When a two-dimensional crystal of Sn5GeS3Se3 is calculated with PBEsol, the mixing energy relative to isostructural Sn2SSe and Ge2SSe sheets is -1.215 meV/atom.

We ran HSE06 on a two-dimensional crystal of SnGeSSe (remark: doubtful: it includes the strain energy of another functional's geometry) and found that its mixing energy relative to isostructural Sn2SSe and Ge2SSe sheets is -8.089 meV/atom.

When a two-dimensional crystal of SnGe5S3Se3 is calculated with PBEsol, the mixing energy relative to isostructural Sn2SSe and Ge2SSe sheets is -2.215 meV/atom.